[DFT-PBE] Si5GeN8 (Pm, monoclinic), +1.5% biaxial strain in (001), no Poisson relaxation: effective mass of electrons = 0.44 m_0
[DFT-PBE] Zn2Ge2AsP3 (C2), at 3 GPa: calculated lowest direct bandgap = 1.124 eV